When the etch step (*Si)2(*SiH)SiH + NH3(g) → (*Si)2SiH(NH2) + *SiH2 (NH3 breaking the Si-Si dimer bond) on Si(100)-(2×1):H with one H on each dimer atom (in-plane supercell area: 1.18 nm2) is calculated with rev-vdW-DF2//r2SCAN+rVV10 (remark: not checked against measurements), the E_ads of the reactant prior to reaction (more negative = stronger binding) is -0.20 eV and the product energy with respect to the separated reactants is -0.30 eV.

When the reaction O-Sn(NMe2)3* + OH → O-Sn(NMe2)2(NMeCH2)* + H2O (hydrogen abstraction by a radical; following O-H* + Sn(NMe2)4 → O-Sn(NMe2)3* + HNMe2; the grafted Sn is bonded to one O of the surface) on α-cristobalite SiO2(101) with 4.9 single silanols per nm² (1.63 nm² cell) is calculated with ωB97M-V//r2SCAN+rVV10 (remark: not checked against measurements; the surface has already gained unpaired spins), the adsorption energy before reaction, E(adsorbed) − E(separated) is -1.97 eV.